monoclinic LaBi₃In₄O₁₂ (space group Pm) by HSE06 hybrid DFT → mean separation ⟨d⟩ between bismuth and its 8 closest neighbors 2.609 angstrom, mean separation ⟨d⟩ between lanthanum and its 8 closest neighbors 2.577 angstrom
monoclinic Ba₅BiSbO₂ (space group Cm) by HSE06 hybrid DFT → mean separation ⟨d⟩ between bismuth and its 8 closest neighbors 3.702 angstrom, mean separation ⟨d⟩ between antimony and its 8 closest neighbors 3.658 angstrom